Q: What does PBEsol give for Si diffusion along the Σ9 (114)[1-10] symmetric tilt grain boundary in bcc W (remark: the same calculation in r2SCAN missed its lab check)?
A: The ΔE_sub of Si relative to the most stable Si state there is 0.00 eV, the energy of the Si_W–v_W pair above the most favourable Si configuration there is 1.79 eV and the relative stability of the Si interstitial/interstitialcy (energy above the lowest-energy Si state there) is 0.54 eV.

Q: What does rev-vdW-DF2//r2SCAN+rVV10 give for the reaction NH3(g) → NH2* + H* (dissociative adsorption; NH2 goes to the In atom and H to the P atom) at the two atoms of one dimer (bare In and bare P) on clean InP(001)-(2×4) mixed-dimer reconstruction (2.77 nm² cell) (remark: r2SCAN+rVV10 missed its lab check on barriers)?
A: The energy barrier relative to the adsorbed reactants is 1.35 eV, the TS energy relative to isolated reactants is 0.61 eV and the reverse barrier is 0.62 eV.

Task: estimate the r2SCAN+rVV10 result for the reaction In(tfac)* + 2 F* → In vacancy + InF2(tfac)(g) (tfac = trifluoroacetylacetonate) at a top In atom (originally bonded to 3 O and 3 F) on fluorinated bixbyite In2O3(111), with 3.4 F per nm² (1.78 nm² cell) (remark: not checked against measurements; a state may be metastable).
Answer: etch product desorption energy 6.07 eV

Task: estimate the r2SCAN result for tungsten interstitial in amorphous Si4O5N2 (charge +3, mean over cells' lowest sites) (remark: this method missed its lab check; a learned potential made the glass).
Answer: shortest W–X distance (X = any atom) 1.92 Å

Q: What does r2SCAN+rVV10 give for B1-phase GaN with Li occupying 16.7% and Ta occupying 16.7% of cation sites (stress-free, one quasi-random Ga32Li8Ta8N48 cell)?
A: The average Bader charge of Ga is 1.73 e, the average Bader charge of Ta is 2.63 e, the average Bader charge of Li is 0.89 e and the average Bader charge of N is -1.74 e.

Q: What does r2SCAN give for Co replacing Al at the θ-CuAl2(001)/WC-type TaN(0001) coincidence interface (Al-terminated CuAl2, N-terminated TaN) (substituting on the most open Al site, one solute atom per 1.08 nm², matched at 3:15 surface cells, rotated by 15°, TaN strained by 0.1% and -3.7%) (remark: not checked against measurements; an idealized interface, with no sites tried inside the TaN)?
A: The solute segregation energy, referenced to a substitutional site in bulk CuAl2 (negative values favour segregation) is -0.76 eV.

Q: What does optB86b-vdW on r2SCAN geometries give for vacancy-mediated Y diffusion in Ti5Si3 (P63/mcm) (on Ti's site, paired with a vacancy of Ti, rich limits set by the pure elements or spontaneous vacancies, ignoring other compounds) (remark: the same calculation in r2SCAN missed its lab check; an upper bound; diffusion in real samples may be far faster)?
A: The Q with thermal equilibrium vacancies (Ti-rich limit) is 5.52 eV and the Q with thermal equilibrium vacancies (Si-rich limit) is 4.28 eV.

Task: estimate the HSE06 (relaxed in HSE06) + transition-state theory with r2SCAN prefactors result for interstitial H in amorphous In-Zn oxide (In:Zn = 1:2) (156-atom sample no. 3) (remark: a learned potential made the glass; the activation energy is too high, to judge by measurements).
Answer: log D (base 10, D in cm²/s) for the +1 charge state at 100 °C -16.4, log D (base 10, D in cm²/s) for the +1 charge state at 200 °C -13.3, log D (base 10, D in cm²/s) for the +1 charge state at 300 °C -11.2 and log D (base 10, D in cm²/s) for the +1 charge state at 400 °C -9.8

Q: What does HSE06 give for an O vacancy with added 2 F near the interface of amorphous La2O3 on amorphous SiO2 (1.8 Å into the amorphous La2O3 from interface 1) (remark: one site in one model; a metastable level; includes a wider rearrangement of the stack; involves a charge at which the stack's own anions bond to each other; this method missed its lab check)?
A: The Fermi level above the amorphous La2O3 VBM at which charge states +2 and +1 have equal formation energy is 2.14 eV.

Q: What does r2SCAN give for a Zn atom (with a share of the trapped electrons; neighbours O at 1.95, 2.08 and 2.13 Å; nearest metal Ga at 2.40 Å; 1.39 Å from the defect) at an O vacancy (charge 0; the missing O was bonded to 2 Ga and 1 Zn; nearest metals Zn at 1.4 Å, Ga at 1.7 Å, Ga at 3.0 Å, Ga at 3.1 Å and Ga at 3.4 Å) in amorphous Ga-Zn-O with Ga:Zn = 1:1 (remark: not checked against measurements; a learned potential made the glass; with the core hole its sign may differ)?
A: The Zn 1s BE shift (initial state only) vs. mean Zn BE of the defect-free film is 0.40 eV and the Zn 1s binding energy shift without final-state effects, relative to the same atom in the absence of the defect is 0.56 eV.

Task: estimate the rev-vdW-DF2 result for the band of the symmetric Si-C stretch of CH3 bonded to Si (mixed with the symmetric Si-O stretch of O bonded to two Si; one mode per cell) at the reacting site before the step O-SiMe3* + InMe3 → O-InMe2* + SiMe4 (earlier: SiMe3(NMe2) binds at O-H and loses NMe2 as HNMe2) on α-cristobalite SiO2(101) with 4.9 single silanols per nm² (1.6 nm² cell).
Answer: avg. bond length (stretching bonds) 1.871 Å

Q: What does RPBE//r2SCAN+rVV10 give for the etch step (*Si)2(*SiBr)SiBr + MeOH(g) → (*Si)2(*SiBr)Si(OCH3) + HBr(g) (MeOH replacing Br) on dimerized Si(100)-(2×1) with one terminal Si-Br bond per dimer atom (1.18 nm² cell) (remark: r2SCAN+rVV10 missed its lab check on barriers)?
A: The activation barrier relative to the adsorbed reactants is 1.73 eV, the TS energy relative to isolated reactants is 1.80 eV, the E(TS) − E(adsorbed products) is 1.52 eV and the overall energy barrier (largest increase from any state to a subsequent one, including desorption) is 1.80 eV.

Task: estimate the LAK on r2SCAN geometries result for a Ga atom (with a share of the trapped electrons; neighbours O at 1.84, 1.96 and 1.97 Å; nearest metal Zn at 2.44 Å; 1.64 Å from the defect) at an O vacancy holding one H (charge -1; as H on metal; the missing O was bonded to 2 Ga and 2 Zn; nearest metals Ga at 1.6 Å, Zn at 1.7 Å, Zn at 2.0 Å, Ga at 2.5 Å and Zn at 3.4 Å) in amorphous InGaZnO4 generated with a cooling rate of 3 K/ps (remark: such values missed their lab check; a learned potential made the glass; it may ionize in a larger cell; metals trap two of the electrons, and in HSE06 such forms are almost never as stable as charge +1; the sign means little, as η is near 1).
Answer: ⁷¹Ga C_Q 20.9 MHz and electric field gradient asymmetry parameter 0.92

Task: estimate the r2SCAN result for hydrogen at an interstitial site near the junction of orthorhombic-phase Hf0.5Zr0.5O2(100) and amorphous Al2O3 (1.4 Å into the amorphous Al2O3 from interface 1, bonded to 1 O at charge +1, bonded to 1 Hf + 1 Zr at charge -1) (remark: one site in one model; shallow levels aren't counted; its depth differs with its charge).
Answer: most stable charge state for EF at the valence band maximum of orthorhombic Hf0.5Zr0.5O2 1 e and most stable charge state for EF at the conduction band minimum of orthorhombic Hf0.5Zr0.5O2 -1 e

Task: estimate the r2SCAN result for an O atom (neighbours Ga at 1.85 Å (which has 4 O), Ga at 1.89 Å (4 O), In at 2.13 Å (5 O); 2.38 Å from the defect) at an O vacancy (charge +2; the missing O was bonded to 1 In and 2 Ga; nearest metals Ga at 1.9 Å, In at 2.2 Å, Ga at 2.3 Å, Ga at 3.2 Å and Ga at 3.3 Å) in amorphous In-Ga-O with In:Ga = 1:5 (remark: not checked against measurements; a learned potential made the glass; without the cell's charged background, about 0.2 eV higher per unit of positive charge; with the core hole its sign may differ).
Answer: O 1s BE shift (initial state only) vs. mean O BE of the defect-free film 0.60 eV and O 1s binding energy shift without final-state effects, relative to the same atom in the absence of the defect 0.82 eV

Q: What does r2SCAN+rVV10//rev-vdW-DF2 give for CO2 adsorbed on Ru(10-15) with an O precoverage of 14.8 nm⁻² (1.35 nm² cell) (remark: the same calculation in rev-vdW-DF2 missed its lab check on clean surfaces; the search may have missed a lower arrangement of the layer; it binds differently on the clean surface)?
A: The coverage-induced change in adsorption energy from the clean surface (positive if weaker) is 1.03 eV.